PBE predicts that Ta7Cr3B8 [P6/mmm] has a net spin moment of 0.00 μB/atom.